Simulation summary

PET-MAD-S 1.6 (machine-learned potential) predicts that monoclinic AsNb4P3 (Cc) (Cc order with 50% unlike pairs) has a bulk modulus B of 167 GPa.